Calculated properties

r2SCAN predicts that MoCo2Al in P4/mmm (on the lattice of TiCo2Al) has a polycrystalline longitudinal sound velocity of 6.918 km/s, a polycrystalline transverse sound velocity of 3.692 km/s and a θD^el of 532.3 K.
SevenNet-l3i5 (machine-learned potential) predicts that MgCuAl4O8 in F-43m has a polycrystalline longitudinal sound velocity of 8.520 km/s, a polycrystalline transverse sound velocity of 4.189 km/s and a θD^el of 655.4 K.
CHGNet 0.3.0 (machine-learned potential) gives L12 Au3Pd a polycrystalline longitudinal sound velocity of 3.138 km/s, a polycrystalline transverse sound velocity of 0.908 km/s and a θD^el of 119.0 K.
revPBE gives the magnesium iron telluride MgFeTe2 in P-4m2 (remark: not the ground state) a polycrystalline longitudinal sound velocity of 3.635 km/s, a polycrystalline transverse sound velocity of 1.778 km/s and a θD^el of 185.4 K.
PET-OMat-S (machine-learned potential) predicts that europium telluride in Fm-3m has a polycrystalline longitudinal sound velocity of 3.135 km/s, a polycrystalline transverse sound velocity of 1.841 km/s and a θD^el of 185.4 K. In the lab, it shows a Debye temperature of 140 K (calorimetric, specific heat).
PET-MAD-S 1.6+D3(BJ) (machine-learned potential) predicts that pyrochlore silver antimonate has a polycrystalline longitudinal sound velocity of 5.889 km/s, a polycrystalline transverse sound velocity of 3.207 km/s and a θD^el of 446.7 K.
PBEsol predicts that KPb2 intermetallic in Fd-3m has a polycrystalline longitudinal sound velocity of 2.161 km/s, a polycrystalline transverse sound velocity of 0.953 km/s and a θD^el of 97.79 K.
r2SCAN+rVV10 predicts that KRbAu2 in Fm-3m has a polycrystalline longitudinal sound velocity of 2.181 km/s, a polycrystalline transverse sound velocity of 1.200 km/s and a θD^el of 126.5 K.